First-principles data

decomposition of surface-bound CH₂C(OH)CHCO to surface-bound CH₂C(O)CHCO and hydrogen adatom on Ru(0001) by r²SCAN+rVV10//rev-vdW-DF2 (remark: not checked against measurements) => reaction energy (each species adsorbed separately) -0.61 eV
an isolated pair of neutral Ne and K atoms, lowest electronic state found, spin-unrestricted by scalar-relativistic r²SCAN => net number of unpaired spins (1.6 Å apart) 1, net number of unpaired spins (1.8 Å apart) 1, net number of unpaired spins (2 Å apart) 1, net number of unpaired spins (2.2 Å apart) 1, net number of unpaired spins (2.4 Å apart) 1, net number of unpaired spins (2.6 Å apart) 1